First-principles data

MgMnF6 [R-3] / DFT (HSE06) / HSE06 starting-point band gap for G0W0 5.18 eV
Mn2GeRuO6 [R3, rhombohedral], start: HSE06 / DFT (HSE06) / HSE06 starting-point band gap for G0W0 1.39 eV